Calculated properties

Within r2SCAN+U, calcium yttrium vanadium oxide (CaY2VO6) [P1] is found to have a K/G of 2.17, a longitudinal acoustic velocity of 6.84 km/s, a speed of sound (transverse waves) of 3.66 km/s, an average sound velocity of 4.08 km/s, a Debye temperature of 517 K and a minimal lattice thermal conductivity (k_min) of 1.4 W m-1 K-1.

Within r2SCAN+U, NiSc2GeO6 [R3] is found to have a ΔE to next VB (same spin) of 0.00 eV.